Calculated properties

C16H26Cl2N4O4Pt (P-1, No. 2) / r2SCAN+rVV10 / E_above_hull: 294 meV/atom / cohesion energy: 4.40 eV/atom / ρ: 2.10 g cm⁻³ / heat of formation with spin-orbit effects included: -0.189 eV/atom